[r²SCAN] Ti3Al2O in P4132: E_form = -1.3 eV per atom